Calculations on SnAgRhHf (space group No. 216) (lattice fixed to that of TiRhAgSn) with LAK yield a DOS within ~0.2 eV of E_F of 0.147 states/eV per atom.

Calculations on ZnCd₃Se₂Te₂ (space group No. 160) with MN12-SX yield a calculated E_g of 1.08 eV.

Calculations on Hf₅Ge₃ (space group No. 193) (at a pressure of 4 GPa) with r2SCAN meta-GGA yield a DOS within ~0.4 eV of E_F of 0.441 states/eV per atom.

Calculations on WMoNb₂S₆Se₂ (space group No. 1) with r2SCAN+D3(BJ) yield a mean atomic volume of 19.2 Å³/atom.

With r2SCAN meta-GGA, we obtain for Pd₇W (space group No. 139) (at a pressure of 3 GPa) a calculated E_g of 0.00 eV.

With PBE+U, we obtain for Tl2MnNiF7 (space group Imma) a calculated k-mesh bandgap (can be wider than the actual bandgap, values under 0.1 eV given as 0) of 1.44 eV.

Calculations on B2 FeRh (lattice fixed to that of RhGa) with DFT-LDA yield a Debye temperature (elastic) of 381.8 K.

Calculations on PtSnTiSe₆ (space group No. 146) with DFT-LDA (remark: doubtful: it includes the strain energy of another functional's geometry) yield a heat of formation of -0.55 eV atom⁻¹.

With r2SCAN meta-GGA, we obtain for AgPd₂Sr₂ (space group No. 15) (remark: without LO-TO splitting) a highest Γ-point phonon frequency of 162 cm⁻¹.

Calculations on 1T-Sc2CCl2 (space group P-3m1) with HSE06+D3(BJ) yield a heat of formation of -1.85 eV atom⁻¹.

With MACE-MPA-0 (machine-learned potential), we obtain for ZrScP₂ (space group No. 227) a heat of formation of -1.46 eV atom⁻¹.

Calculations on Fe2CoNiGe8 (space group Immm) (+0.8% biaxial strain in the (010) plane) with SevenNet-0 (machine-learned potential) yield a mean atomic volume of 17.3 Å³/atom.

Calculations on AuFe₄Mo (space group No. 216) (biaxial ε_∥ = -1%, (001) plane) with GGA-PBEsol (remark: doubtful) yield a net magnetic moment μ of 1.02 μB/atom.

Calculations on Rh₂MnMg (space group No. 225) with LDA (VWN) (remark: not the ground state) yield a net magnetic moment μ of 0.89 μB/atom.

Calculations on Ir₂RbCs₃Cl₂Br₁₀ (space group No. 25) (at a pressure of 8 GPa) with HSE06 hybrid DFT (remark: doubtful: the run may have ended in a false, metastable or unconverged electronic or spin state) yield a calculated E_g of 0.00 eV.

Calculations on Sr4MgZn3Ge4 (space group C2/c) with GGA-PBEsol yield a K_0 of 47 GPa.

With r2SCAN meta-GGA, we obtain for GaHg₃Sr₄ (space group No. 25) a theoretical density of 6.483 g/cm³, a mean distance to the closest neighbouring atom of 3.210 angstrom, a cell length a of 4.343 angstrom, a b-axis lattice constant of 4.947 angstrom, a c of 12.18 angstrom and a mean distance d_avg of the 2 nearest atoms from the Hg site of 3.065 angstrom.

Calculations on Ti3NiTe6 (space group R-3) with GGA-PBEsol (remark: without LO-TO splitting) yield a highest Γ-point phonon frequency of 273 cm⁻¹.

Calculations on Ga₂Al₂Sb₃As (space group No. 156) with GGA-PBEsol yield a lowest zone-center optical phonon frequency (negative if imaginary) of 37.54 cm⁻¹, a reflectance at 589 nm of 42.96 %, a RI at 589 nm of 4.656, an extinction coefficient at 589 nm of 0.812, a RI at 193 nm of 0.824 and an extinction coefficient at 193 nm of 2.317.

With M06-2X, we obtain for C₂Cl₄N₃P (space group No. 63) (biaxial ε_∥ = +0.5%, (001) plane) a calculated E_g (direct) of 7.596 eV.

With GGA-PBEsol, we obtain for AuLi₃Cl₄ (space group No. 160) a lowest zone-center optical phonon frequency (negative if imaginary) of -64.50 cm⁻¹, an average ε_∞ of 3.214 and a directionally averaged long-wavelength refractive index of 1.793.

With r2SCAN meta-GGA, we obtain for Cu₂SO₃ (space group No. 14) a theoretical density of 5.025 g/cm³, a mean distance to the closest neighbouring atom of 1.709 angstrom, a cell length a of 4.241 angstrom, a b-axis lattice constant of 7.281 angstrom, a c of 9.475 angstrom and a lattice angle β of the conventional cell of 110.6 degrees.

Calculations on InSe (space group No. 139) (biaxial ε_∥ = +1%, (001) plane) with OFR2 yield a DOS within ~0.2 eV of E_F of 0.087 states/eV per atom, a strain energy per atom of 1.522 meV per atom and an avg. in-plane stress (+ = tension) of 1.169 GPa.

Calculations on Sn₃ZrS₇Te (space group No. 156) with r2SCAN+rVV10 yield a cell length a of 3.712 angstrom, a c of 24.32 angstrom, a theoretical density of 4.573 g/cm³, a mean distance to the closest neighbouring atom of 2.608 angstrom, a min. Sn–1NN distance of 2.582 angstrom and a distance from tin to the furthest atom in its first coordination sphere of 2.594 angstrom.